Computed values

RPA@r2SCAN gives NbIr2Co (P4/mmm) a structural energy difference relative to the Cmcm form of 28.80 meV/atom.